First-principles data

Crystal & Symmetry & Functional & Remark & Magnetic moment per atom [μ_B/atom] \\
\hline
cubic YCu4In & F-43m & r²SCAN & - & 0.00 \\
rhombohedral Li7Mn9Rh7O32 & R3m & HSE & the magnetic order is undecided & 0.05 \\
orthorhombic Cu2AuGe & Pmmn & r²SCAN & - & 0.00 \\
NbPTe3Se & P1 & r2SCAN+rVV10 & the magnetic order is undecided & 0.13 \\
trigonal PdB & P-3 & r²SCAN & - & 0.00 \\
monoclinic Mg3Be7H20 & Pc & r2SCANh & - & 0.00 \\
orthorhombic Au6AlSi & Pmn21 & r²SCAN & - & 0.00 \\
CuNiO2 & C2/m & HSE & - & 0.00 \\
orthorhombic NiHfS3 & Cmcm & r2SCAN+rVV10 & - & 0.00 \\
trigonal V3As7 & P-3m1 & r2SCAN+rVV10 & - & 0.00 \\
MgCoCuZn2As3 & R3m & r2SCAN+rVV10 & - & 0.00 \\
hexagonal Ti2Ga2N & P63/mmc & r²SCAN & - & 0.00 \\
BiFe2CrO6 & R3 & r2SCAN+U & - & 0.30 \\
LiInTe2 & Pna21 & r2SCAN+rVV10 & - & 0.00 \\
monoclinic La5Ti3O12 & P21/c & r2SCAN+U & the magnetic order is undecided & 0.05 \\
LiSr2HgSnBi & P3m1 & r²SCAN & - & 0.00 \\
cubic antiperovskite Mg3SbN & - & r²SCAN & - & 0.00 \\
rhombohedral VMoC & R-3m & r²SCAN & - & 0.00 \\
orthorhombic Zr2GeO2 & Amm2 & r²SCAN & the magnetic order is undecided & 0.05 \\
In2TeS5 & P3m1 & r2SCAN+rVV10 & - & 0.00 \\
orthorhombic Ta4NiH5 & F222 & r²SCAN & - & 0.00 \\
monoclinic Ca3Y2Sb4 & P21 & r²SCAN & - & 0.00 \\
cubic RbSrBi6 & Fm-3m & r2SCAN+rVV10 & - & 0.00 \\
orthorhombic Y6Ni2Ag & Immm & r²SCAN & - & 0.00 \\
rhombohedral Ga2SnVO6 & R3 & r2SCAN+U & the magnetic order is undecided & 0.00 \\
Na3Li3Cu4CoF21 & P1 & r2SCAN+U & - & 0.00 \\
BaIn2AlSn & I4mm & r²SCAN & - & 0.00 \\
triclinic TiWO5 & P-1 & r²SCAN & - & 0.00 \\
cubic Tl2Sn2S3 & I213 & r2SCAN+rVV10 & - & 0.00 \\
monoclinic Pd6B & C2/c & r²SCAN & - & 0.00 \\
Ti5CrB9 & Cmcm & r²SCAN & - & 0.00 \\
BaFeTe3 & Cmcm & r²SCAN & - & 0.00 \\